Calculated properties

Calculations on Sr2LaNbO6 [C2/m] with GW (G₀W₀@r2SCAN) yield a calculated energy gap of 4.8 eV. With HSE06, we obtain for Fe2Ba2AgN3 [Cc] an E$_{form}$ of -0.5 eV/atom. Calculations on Ni2GeO4 [Fd-3m] (+3% uniaxial strain along [110], other dimensions held) with PBEsol yield a largest local spin magnetic moment μ$_{spin}$ of 1.547 Bohr magnetons, a total energy per atom referenced to zero strain of 7.882 meV per atom and a uniaxial stress (+ tensile, − compressive) of 8.658 GPa. Measurements on unstrained Ni2GeO4 (cubic, Fd-3m) find an ordered moment of 2.2 μB (for Ni, 4.2 K). With MACE-MPA-0 (machine-learned potential), we obtain for Al$_6$Eu$_2$CaGe$_6$ [P-31m] ((0001) in-plane biaxial strain of -1.5%) a cell volume per atom of 22 A^3/atom.